Computed values

1. gaseous RhO, name: rhodium monoxide: ωB97M-V//ωB97X-D3(BJ) Rh 4d contribution to the hole orbital after ionisation without geometry relaxation 45 %, Rh 5s contribution to the hole orbital after ionisation without geometry relaxation 31 %, O 2p contribution to the hole orbital after ionisation without geometry relaxation 20 %, r.m.s. radius of the orbital that loses an electron on vertical ionisation 1.4 Å
2. lone gold adatom on otherwise adsorbate-free β-Si3N4(0001): rev-vdW-DF2 (remark: the same calculation in r2SCAN+rVV10 missed its lab check on metal adatoms; the surface is metastable, as it has a lower form) E_ads (vs. isolated atom, negative = bound) -2.476 eV
3. reaction Ti(cyclo[CCHCHCHCHCH])(C6H6)* → Ti(C6H6)* + cyclo[CCHCHCHCHCH]* on Al-terminated γ-TiAl(110): r2SCAN+rVV10//rev-vdW-DF2 (remark: the same calculation in rev-vdW-DF2 missed its lab check; the program warned about an electronic state; the slab's lower magnetic state isn't used) activation energy from the adsorbed reactant 0.22 eV
4. the reaction SiFCH3* → SiCH3* + F* on Si-terminated MnP-type RhSi(011) (axes b < a < c): rev-vdW-DF2 TS Si···F distance (bond cleavage) 2.31 Å, ν_imag of the transition state (magnitude, slab frozen) 86 1/cm, q_Bader(ads) at the TS 0.10 e, E_ZPE(TS) − E_ZPE(IS) -0.03 eV
5. surface decomposition of COH* to CO* + H* on the Al termination of Al3Ta(110): rev-vdW-DF2 (remark: this method missed its lab check) activation energy from the adsorbed reactant 0.78 eV
6. zinc blende GaN with Be on 18.8% of the cation sites and compensating vacancies on 6.25% of the N sites, stress-free, one quasi-random Ga39Be9N45 cell: DFT-LDA (remark: not checked against measurements) cell parameter a 4.396 Å
7. amorphous indium zinc oxide with an atomic In:Zn ratio of 1:3, Zn atom (neighbours O at 1.97, 1.98 and 2.01 Å; H at 1.67 Å; nearest metal Zn at 2.69 Å; 1.67 Å from the defect) at interstitial H (charge -1; as H on metal; nearest metals Zn at 1.7 Å, Zn at 1.7 Å, Zn at 2.6 Å, Zn at 2.6 Å and Zn at 2.7 Å): HSE06 ΔSCF on r2SCAN geometries (remark: not checked against measurements; a learned potential made the glass; usually not the lowest form at this charge; without the cell's charged background, about 0.2 eV higher per unit of positive charge) Zn 2p XPS binding energy shift vs. the mean over Zn atoms in the defect-free film 0.10 eV
8. amorphous mixed oxide of indium, gallium and zinc in the atomic proportions 1:1:2, O atom (bonded to 1 In, 1 Ga and 2 Zn; 3.81 Å from the defect) at an O vacancy holding one H (charge +1; as H on metal; the missing O was bonded to 1 In and 3 Zn; nearest metals Zn at 1.8 Å, In at 2.1 Å, Zn at 2.3 Å, Zn at 2.5 Å and Zn at 3.6 Å): r2SCAN meta-GGA (remark: such values missed their lab check; a learned potential made the glass; the sign means little, as η is near 1) NQCC C_Q for ¹⁷O 2.05 MHz, EFG asymmetry parameter η 0.94
9. α-Ga2O3 (R-3c), Mn on Ga's site: r2SCAN with HSE06 band edges (remark: this method missed its lab check on levels) ZPL (h⁺ capture at q = 0) 3.04 eV, lattice relaxation energy for hole capture by the 0 charge state 1.15 eV, ⟨ħω⟩ (h⁺ capture, initial q = 0) 64 meV, lower-bound Huang-Rhys factor for capture of a hole by the defect with charge 0 17.9, classical barrier height E_b for nonradiative h⁺ capture at q = 0 0.78 eV, spectral width of the emission at T = 300 K (h⁺ capture, initial q = 0) 0.69 eV
10. cubic BAs (F-43m), W on B's site: DD-RSH-CAM highest stable charge state 1 e, lowest stable charge state q -1 e
11. m-ZrO2 (011) slab in vacuum (P21/c, 8 cation layers), each face with 1 extra O in peroxide form per 38 Å² surface cell: r2SCAN+rVV10 (remark: not checked against measurements) ECoN in cation layer 1 from the surface (mean of both sides) 5.9, ECoN in cation layer 2 from the surface (mean of both sides) 6.3, ECoN in cation layer 3 from the surface (mean of both sides) 6.8, ECoN in cation layer 4 from the surface (mean of both sides) 6.7
12. the gas-phase ion-pair formation e⁻ + CH2FCH=CH2 → CHFCHCH2⁺ + H⁻ + e⁻, parent molecule: 3-fluoropropene: PBE0-D3(BJ)//ωB97X-D3(BJ) (remark: not checked against measurements) thermochemical threshold E_th(0 K) 10.68 eV
13. adatom on Cu(111), reaction Cu* + 2 HCl(g) + N2H4(g) → CuCl2(N2H4)(g) + H2(g) at the added Cu atom (originally bonded to 3 Cu), A = 1.37 nm² per surface cell: RPBE//r2SCAN+rVV10 (remark: not checked against measurements) overall reaction energy, normalised to the number of atoms removed -0.71 eV
14. gaseous AlH(OMe), name: hydrido(methoxo)aluminium: binary-encounter-Bethe (BEB) theory on Hartree-Fock orbitals with an ωB97M-V threshold (remark: not checked against measurements) total electron-impact ionization cross section at 50 eV 7.59 Å², total electron-impact ionization cross section at 70 eV 7.89 Å², total electron-impact ionization cross section at 100 eV 7.58 Å², total electron-impact ionization cross section at 200 eV 5.93 Å², total electron-impact ionization cross section at 500 eV 3.45 Å², total electron-impact ionization cross section at 1000 eV 2.08 Å²
15. amorphous SiO2 with 4.1 OH per nm², reaction Ru(tmm)(CO)3 → Ru(tmm)(CO)2* + CO (Ru(tmm)(CO)3 = tricarbonyl(trimethylenemethane)ruthenium) at a full inhibitor layer of trimethoxy(phenyl)silane (bound by SiPh(OMe)3 + H* → SiC8H11O2* + CH4O; 2.1 per nm²), 1.45 nm² cell: HSE06-D3(BJ)//r2SCAN+rVV10 (remark: not checked against measurements; one patch of a glass that a learned potential made; the slab has a lower form) E_TS − E(separated reactants) 2.03 eV, energy barrier with respect to the adsorbed state 2.72 eV, ΔE‡ shift of the TS level by the inhibitor (inhibited − uninhibited, best site on each) 1.08 eV, final-state energy with products adsorbed, relative to reactants at infinite separation 1.62 eV, ΔE_r for non-interacting reactants going to non-interacting products 1.80 eV
16. surface reaction SiCl3OC(CH3)(CHC(CH3)(O))(ads) → SiCl2OC(CH3)(CHC(CH3)(O))(ads) + Cl(ads) on IrSi(011) with Si termination (b < a < c setting): rev-vdW-DF2 (remark: not checked against measurements; a lower, chelated state may have been missed) Δ_rE for separately adsorbed species -1.28 eV
17. the reaction CH3C(CH3)N* → CH3C(CH2)N* + H* on Ni/Si-terminated NiSi(111): harmonic transition-state theory on r2SCAN+rVV10//rev-vdW-DF2 (remark: the same calculation in rev-vdW-DF2 missed its lab check on barriers) log10 k_f(200 °C) in s⁻¹ 4.5, log10 k_f(300 °C) in s⁻¹ 6.1, log10 k_f(400 °C) in s⁻¹ 7.2, log10 of the reverse rate coefficient in s⁻¹ per surface site at 300 °C, for unit coverages of the reacting species 0.0
18. F-terminated Si(100)-(2×1) (one F per dimer atom), one impact of a neutral 25 eV Ar atom, incident along the normal, aimed at a point 0.1 Å from the highest Si atom, on a line that passes 0.59 Å from F 1.5 Å above the top and 0.10 Å from Si at the top, slab at 0 K: PBEsol on r2SCAN geometries (remark: not checked against measurements; one trajectory, not a mean) energy of the relaxed post-impact slab and all outgoing species at rest, relative to the initial slab plus the isolated projectile 2.80 eV
19. fcc Al(111) with 8.1 nm⁻² of N, randomly deposited and then annealed, averaged over 2 configurations, surface cell area 111 Å²: PBEsol + Boltzmann transport (remark: the same calculation in r2SCAN missed its lab check) fraction of drift momentum lost in surface scattering, 1 - p (0 if specular) 0.848, Δρ·d per surface, thick-film limit 7.57 μΩ cm nm
20. wurtzite Al0.83Sc0.17N with Gd on 4.17% of the cation sites, stress-free, one quasi-random Al38Sc8Gd2N48 cell: r2SCAN+rVV10 (remark: the same calculation in HSE06 missed its lab check; 4f levels left out) theoretical band gap (counting any defect levels) 4.01 eV
21. amorphous Al2O3 with 7.2 OH/nm², reaction O-H* + Ru(EtCp)(NC4H4) → O-Ru(NC4H4)* + EtCpH (Ru(EtCp)(NC4H4) = (ethylcyclopentadienyl)(pyrrolyl)ruthenium), 1.11 nm² slab cell, gas phase at 10 Pa: transition-state theory on ωB97M-V//r2SCAN+rVV10 (remark: r2SCAN+rVV10 missed its lab check on sticking probabilities; a lower path may exist; one patch of a glass that a learned potential made; the slab has a lower form; with estimated vibrations) base-10 logarithm of the unimolecular rate constant from the adsorbed state in s⁻¹ at 250 °C -13.5
22. glassy La2O3, one H2O molecule, most favorable site in one cell, center to nearest glass atom 2.64 Å before insertion, shortest contact after insertion 1.54 Å for H–O: r2SCAN+rVV10 (remark: not checked against measurements; a learned potential made the glass; for the intact gas, which may also react with the glass; a structure isn't fully relaxed) incorporation energy relative to the isolated gas species (negative if bound) -1.50 eV, zero-point vibrational energy (ZPVE) correction to the solution energy 0.07 eV
23. polar Pca2₁ phase of HfO2 with 6.25 cat.% Sc and 6.25 cat.% Nb, σ = 0, Hf28Sc2Nb2O64 SQS (one configuration), lowest path found for P reversal of 32 f.u., no constraint on the path: HSE06 on r2SCAN+rVV10 geometries theoretical band gap (at the transition state) 4.72 eV
24. InGaZnO4 (P2/m), N on O's site, with its cations ordered, on the O site with 2 Ga + 2 Zn neighbours at a mean 1.99 Å, net spin 2 μB at charge +3 and 1 μB at charge +2: HSE06 hybrid DFT (remark: one charge is never the lowest (negative U); the spin is unsure; an unsure charge correction; such energies were too low in their lab check) vertical emission energy for radiative electron capture at charge state +3 0.37 eV, E_abs for hole photoemission to the valence band from q = +3 (vertical) 2.65 eV
25. clean monoclinic HfO2(-111) slab, C atom (in C2H6N; bonded to 3 H and N; C-N 1.48 Å) of the adsorbed product of the step SiMe3(NMe2) → SiMe3* + NMe2*, adsorption density 0.76 nm⁻²: r2SCAN ΔSCF on r2SCAN+rVV10 geometries (remark: not checked against measurements; the product may have lower forms) C 1s core-level shift (CLS) from the C site with 3 H and one N as nearest neighbors in an isolated DMATMS molecule -0.43 eV, initial-state component of the C 1s chemical shift with respect to C with one N and 3 H neighbours in N,N-dimethyltrimethylsilylamine vapour 1.08 eV, relaxation contribution to the C 1s XPS chemical shift (referenced to C with 3 H and one N as bonded neighbors in TMSDMA vapor) -1.51 eV
26. gas-phase silylation reaction VOCl3 + SiH4 → VO(SiH3)Cl2 + HCl: ωB97X-D3(BJ) interatomic distance R(H-Cl) of the newly created bond in the second product 1.28 Å, Mayer bond order of the new H-Cl bond in the second product 0.99
27. gaseous ZrCl4(SMe2)⁺, doublet, in loosely held pieces, cation of: tetrachloro(dimethyl sulfide)zirconium: ωB97X-D3(BJ) ZPVE 2.223 eV
28. amorphous mixed oxide of indium, gallium and zinc in the atomic proportions 5:1:6, Zn atom (bonded to 5 O; 3.71 Å from the defect) at an O vacancy holding two H (charge 0; as two H on metals; the missing O was bonded to 1 In, 1 Ga and 1 Zn; nearest metals Zn at 1.9 Å, Ga at 1.9 Å, In at 2.3 Å, Zn at 3.4 Å and Zn at 3.5 Å): r2SCAN meta-GGA (remark: not checked against measurements; a learned potential made the glass; with the core hole its sign may differ) initial-state zinc 1s core-electron binding energy minus its mean value in the film without defects 0.04 eV, initial-state contribution to the Zn 1s binding energy shift, referenced to the same atom with no defect present 0.10 eV
29. clean TiN(100), reaction RuCp2 → C10H9Ru* + H* (by C-H scission, with the H going to the surface's N; RuCp2 = bis(cyclopentadienyl)ruthenium) at a full inhibitor layer of bis(dimethylamino)dimethylsilane (bound by SiMe2(NMe2)2 → SiC4H12N* + C2H6N*; 1.1 per nm²), 1.78 nm² slab cell, gas phase at 10 Pa: transition-state theory on r2SCAN+rVV10 (remark: not checked against measurements; its electronic state is in doubt; with estimated vibrations) log10 A (s⁻¹), reaction from the adsorbed state, 250 °C 12.8, base-10 logarithm of the unimolecular rate constant from the adsorbed state in s⁻¹ at 250 °C -0.5
30. NiO adsorbed on the Ni(111) surface: detailed balance with unit sticking on rev-vdW-DF2 (remark: this method missed its lab check on binding energies) log10 of the thermal desorption rate constant k_des in s⁻¹ at 200 °C -26.2, log10 of the thermal desorption rate constant k_des in s⁻¹ at 300 °C -18.7, log10 of the thermal desorption rate constant k_des in s⁻¹ at 400 °C -13.5
31. hexagonal GaN, substitutional aluminum impurity at the gallium site (Al_Ga), charge 0, atom: N with 1 Al at 1.89 Å and 3 Ga at 1.96 Å, 1.9 Å from the defect: r2SCAN ΔSCF (remark: such values missed their lab check) ΔE_B(N 1s) relative to the perfect crystal -0.08 eV, initial-state term of ΔE_B(N 1s) (defective minus perfect crystal) -0.20 eV, final-state contribution to the N 1s core-level shift relative to the perfect crystal 0.12 eV
32. the reaction Ru(C6H6)(chd)* → Ru(chd)* + C6H6* on Ru(0001) precovered with 5.0 O per nm², 1.59 nm² cell, chd: 1,3-cyclohexadiene: r2SCAN+rVV10//rev-vdW-DF2 (remark: the same calculation in rev-vdW-DF2 missed its lab check on clean surfaces' barriers; the clean surface's value is doubtful; DFT didn't follow the whole path; the saddle is mainly another motion than the bond's breaking) difference in gas-referenced transition-state energy between the covered and clean surfaces (covered − clean) 0.25 eV